First-principles data

crystal & symmetry & case & method & remark & relative energy E$_{rel}$ (reference: P21/c structure) [meV per atom] \\
\hline
NaSb & F-43m & - & PET-OMat-S (machine-learned potential) & - & 883.4 \\
TcO2 & Fm-3m & - & DFT (r2SCAN) & doubtful: it includes the strain energy of another functional's geometry & 332.2 \\
ZrSe$_{2}$ & P4$_{2}$/nmc, No. 137 & - & r2SCAN+D3(BJ) & - & 187.6 \\
cubic TiO$_{2}$ & Fm$\bar{3}$m, No. 225 & - & DFT (PBEsol) & - & 226.2 \\
VNbO$_{4}$ & Cmmm, No. 65 & - & optB88-vdW & doubtful: it includes the strain energy of another functional's geometry & 18.89 \\
ZrO2 & P42/nmc & - & optB86b-vdW & doubtful: it includes the strain energy of another functional's geometry & 24.74 \\
AsS & C2/c, No. 15 & - & r2SCAN+D3(BJ) & - & 2.88 \\
tetragonal WO$_{3}$ & P4/ncc, No. 130 & - & BLYP & doubtful & 3.77 \\
MgSiO$_{3}$ ilmenite & - & - & DFT (LDA) & doubtful: it includes the strain energy of another functional's geometry & 25.29 \\
ZnGeN$_{2}$ & P3m1, No. 156 & - & DFT (r2SCAN) & doubtful: it includes the strain energy of another functional's geometry & 127.8 \\
HfO2 & Pca21 & - & DFT (PBE) & - & 29.32 \\
trigonal Se & P3$_{1}$21, No. 152 & - & r2SCAN+D3(BJ) & - & -18.34 \\
Sr2CaWO6 & Fm-3m & - & TPSS & doubtful: it includes the strain energy of another functional's geometry & 67.13 \\
HfZrO4 & I41/a & - & LAK & doubtful: it includes the strain energy of another functional's geometry & 17.19 \\
epsilon-MoO$_{3}$ & - & - & DFT (r2SCAN) & doubtful: it includes the strain energy of another functional's geometry & 27.80 \\
SbNbO$_{4}$ & P2$_{1}$/c, No. 14 & starting from the P$\bar{1}$ structure & PET-OMAD-S+D3(BJ) (machine-learned potential) & - & 0.00 \\
Ag$_{2}$Te & I4/mmm, No. 139 & - & r2SCAN+rVV10 & - & 63.41 \\
LiMoP$_{2}$O$_{8}$ & P3, No. 143 & - & DFT (r2SCAN) & doubtful: it includes the strain energy of another functional's geometry & 48.78 \\
K2NiF4-type Ca$_{2}$GeO$_{4}$ & I4/mmm, No. 139 & - & LAK & doubtful: it includes the strain energy of another functional's geometry & 74.00 \\
HfSe$_{2}$ & P6$_{3}$/mmc, No. 194 & - & PET-MAD-S 1.6 (machine-learned potential) & doubtful: it includes the strain energy of another functional's geometry & 64.05 \\
HMnO2 & Pnma & started as Pnma & PBE+U & not the ground state; doubtful: it includes the strain energy of another functional's geometry & -0.59 \\
ZrS$_{2}$ & Fm$\bar{3}$m, No. 225 & - & PET-MAD-S 1.6 (machine-learned potential) & - & 244.7 \\
Na$_{3}$YCl$_{6}$ & Fm$\bar{3}$m, No. 225 & - & DFT (PBE) & doubtful: it includes the strain energy of another functional's geometry & 133.6 \\
Bi2O3 & P-3m1 & - & PBE+D3(BJ) & doubtful: it includes the strain energy of another functional's geometry & 0.49 \\